First-principles data

Task: estimate the r²SCAN+rVV10 result for the reaction SiH4 → SiH3* + H* (dissociative adsorption) on pristine Cu(110) surface (cell cross-section 1.08 nm² parallel to the surface).
Answer: Bader atomic charge Q(Cu) of the reacting atom in the transition-state structure -0.03 e, Bader atomic charge Q(Si) of the reacting atom in the transition-state structure 2.14 e and Bader atomic charge Q(H) of the reacting atom in the transition-state structure -0.32 e